Computed values

optB88-vdW//r2SCAN+rVV10 predicts that the reaction Ru(EtCp)* + H2 → RuH(EtCp)* + H* (with that H on an atom that held the fragment) on amorphous SiO2 with 4.1 OH per nm², carrying the product of O-H* + Ru(EtCp)(dmpd) → O-Ru(EtCp)* + Hdmpd (1.45 nm² cell) (remark: not checked against measurements; one patch of a glass that a learned potential made; the precursor's own reaction is doubtful; the product is barely a minimum; the reference surface isn't in its lowest form; the reference surface relaxed to a lower form; the slab has a lower form) has an adsorbed-product state energy with respect to the isolated reactants of 0.55 eV. r2SCAN+rVV10//rev-vdW-DF2 gives CH3C(CH)OH(ads) → CH3C(CH)O(ads) + H(ads) on the Mo(110) surface (remark: not checked against measurements) a reaction energy with each species adsorbed separately of -1.15 eV. RPBE//rev-vdW-DF2 gives the reaction CH* → C* + H* on Ru(10-15) (remark: not checked against measurements) a reaction energy with each species adsorbed separately of 0.01 eV. r2SCAN+rVV10 gives the reaction Hf(NO3)4 → HfN4O12* (with its ring open) at a full inhibitor layer of butanethiol (bound by BuSH → C4H9* + S* + ½ H2; 2.7 per nm²), less one molecule per cell, on clean W(110) (1.48 nm² of surface per supercell) (remark: not checked against measurements) an adsorbed-product state energy with respect to the isolated reactants of -5.97 eV.